{"formula": "orthorhombic Al2Ti", "sg": "Cmmm", "xc": "r2SCAN with the coupling to phonons", "Sommerfeld coefficient γ in r2SCAN [mJ/(mol K²)]": 2.95}